{"formula": "monoclinic ordered Sn2.5Ge0.5N4", "sg": "#6", "xc": "PET-MAD-S 1.6+D3(BJ) (machine-learned potential)", "formation energy [eV/atom]": 0.12}
{"formula": "cubic NiRu3Si8", "sg": "#221", "xc": "DFT (PBE)", "remark": "doubtful: it includes the strain energy of another functional's geometry", "formation energy [eV/atom]": -0.30}
{"formula": "orthorhombic BaSrBi", "sg": "#44", "xc": "PBE+D3", "remark": "doubtful: it includes the strain energy of another functional's geometry", "formation energy [eV/atom]": -0.78}
{"formula": "monoclinic AgHgAsS3", "sg": "#9", "xc": "DFT (PBEsol)", "formation energy [eV/atom]": -0.15}
{"formula": "monoclinic In2AlGaP3As", "sg": "#8", "xc": "DFT (PBEsol)", "formation energy [eV/atom]": -0.32}
{"formula": "trigonal PtNiTe2", "sg": "#164", "xc": "DFT (PBE)", "formation energy [eV/atom]": -0.20}
{"formula": "trigonal Cd3Mg2ZnTe6", "sg": "#157", "xc": "DFT (PBEsol)", "formation energy [eV/atom]": -0.52}
{"formula": "cubic Na4TaNb3O12", "sg": "#229", "xc": "DFT-LDA", "formation energy [eV/atom]": -2.84}
{"formula": "orthorhombic ordered W0.8Mo0.2", "sg": "#69", "xc": "SevenNet-l3i5 (machine-learned potential)", "formation energy [eV/atom]": -0.02}
{"formula": "MoSTe", "sg": "P-3m1", "case": "sheet, 1 layer", "xc": "PBE+D3(BJ)", "formation energy [eV/atom]": -0.46}
{"formula": "orthorhombic YSc2Al2N5", "sg": "#71", "xc": "DFT (PBE)", "formation energy [eV/atom]": -1.37}
{"formula": "InGa2AlSb4", "sg": "Ima2", "xc": "r2SCAN+rVV10", "remark": "doubtful: it includes the strain energy of another functional's geometry", "formation energy [eV/atom]": -0.19}
{"formula": "α-GeS", "xc": "MACE-MPA-0 (machine-learned potential)", "remark": "doubtful: it includes the strain energy of another functional's geometry", "formation energy [eV/atom]": -0.26, "measured": "formation enthalpy = -69 kJ/mol, or -0.358 eV/atom (298 K)"}
{"formula": "tetragonal Sn3PbO4", "sg": "#107", "xc": "PBE+D3(BJ)", "formation energy [eV/atom]": -1.32}
{"formula": "monoclinic ordered Cd0.5Zn0.5Cl2", "sg": "#12", "case": "2D sheet, layer number N = 1", "xc": "PBE+D3(BJ)", "formation energy [eV/atom]": -1.15}
{"formula": "InGaNAs", "sg": "P3m1", "xc": "DFT (PBEsol)", "formation energy [eV/atom]": -0.11}
{"formula": "InSbSeTe2", "sg": "R3m", "case": "sheet, 1 layer", "xc": "revPBE+D3(BJ)", "remark": "doubtful: it includes the strain energy of another functional's geometry", "formation energy [eV/atom]": -0.09}
{"formula": "monoclinic Na2CeYSe4", "sg": "#12", "xc": "DFT (PBEsol)", "formation energy [eV/atom]": -1.63}
{"formula": "cubic Ge5C3", "sg": "#215", "xc": "r2SCAN meta-GGA", "formation energy [eV/atom]": 0.57}
{"formula": "trigonal Hf3Se5S", "sg": "#157", "xc": "PET-OMat-S+D3(BJ) (machine-learned potential)", "formation energy [eV/atom]": -1.40}
{"formula": "orthorhombic Mg4CoNi", "sg": "#21", "xc": "RPBE", "remark": "doubtful: it includes the strain energy of another functional's geometry", "formation energy [eV/atom]": -0.03}
{"formula": "orthorhombic SnCaZn2Hf4O12", "sg": "#71", "xc": "DFT (PBE)", "remark": "doubtful: it includes the strain energy of another functional's geometry", "formation energy [eV/atom]": -2.76}
{"formula": "γ-P3N5", "xc": "LAK", "remark": "doubtful: it includes the strain energy of another functional's geometry", "formation energy [eV/atom]": -0.37, "measured": "P3N5 (phase not stated): formation enthalpy = -71.4 kcal/mol (relative to white phosphorus)"}
{"formula": "In2CTe", "sg": "R3m", "xc": "DFT (PBEsol)", "remark": "doubtful: it includes the strain energy of another functional's geometry", "formation energy [eV/atom]": 0.52}